First-principles data

We ran r2SCAN+rVV10 on the reaction Cd(CO)* + CO(g) → Cd(CO)2* at a top Cd atom (originally bonded to 7 F) on CdF2(111) (surface area of 1.50 nm² per cell) (remark: not checked against measurements; a state may be metastable) and found that its reaction energy of the ligand's uptake is 1.86 eV. When S on C's site next to S on C's site in 4H-SiC (P63mc) (4H polytype, charge +1, spin 1/2, on the hexagonal site of C and the quasi-cubic site of C, about Cs symmetry, nucleus: C with 4 Si at 1.84 to 1.89 Å, 1.84 Å from the atom with the most spin) is calculated with HSE06 hybrid DFT, the principal ¹³C hyperfine value (smallest in size) is 38.7 MHz, the principal ¹³C hyperfine value (middle in size) is 39.1 MHz, the principal ¹³C hyperfine value (largest in size) is 42.8 MHz and the core-polarization part of the isotropic ¹³C hyperfine coupling is 0.39 MHz.